Al4Ni [P3_121] by HSE06 hybrid DFT -> energy of formation -0.28 eV/atom
Fe4WNbTi6 [I4/mmm] by DFT (PBEsol) -> energy of formation -0.27 eV/atom
CoRu8 [I4/mmm] by r2SCAN meta-GGA -> energy of formation 0.17 eV/atom
SnFe2Sr3S9 [P-3m1] by r2SCAN meta-GGA (remark: doubtful: it includes the strain energy of another functional's geometry) -> energy of formation -0.94 eV/atom
Al2InLuO6 [P4/mmm] by rev-vdW-DF2 -> energy of formation -2.71 eV/atom
Co2IrRu3Mo2 [Pmm2] by r2SCAN meta-GGA -> energy of formation 0.00 eV/atom
Ta3SnO8 [P2] by rMS-RPBEl (remark: doubtful: it includes the strain energy of another functional's geometry) -> energy of formation -2.19 eV/atom
Hf6SiGe5 [C2] by r2SCAN meta-GGA -> energy of formation -0.70 eV/atom
Sn5Hf3C4S2O2 [Pm] by DFT (PBEsol) -> energy of formation -0.44 eV/atom
CeAg3Bi2 [P-3m1] by SevenNet-0 (machine-learned potential) -> energy of formation -0.20 eV/atom
strontium hexafluorogermanate [Fm-3m] by rev-vdW-DF2 -> energy of formation -3.07 eV/atom
Be2Ge2P3As [C2] by DFT (PBEsol) -> energy of formation -0.24 eV/atom
Pb4Sn2SeTe5 [P3m1] by DFT (PBEsol) -> energy of formation -0.37 eV/atom
GaTeS [P2_1/c] by DFT-LDA (remark: doubtful: it includes the strain energy of another functional's geometry) -> energy of formation -0.48 eV/atom
SnAuNi [F-43m] by r2SCAN meta-GGA -> energy of formation 0.13 eV/atom
ruthenium sesquisilicide [P-3m1] by RPA@r2SCAN -> energy of formation -0.29 eV/atom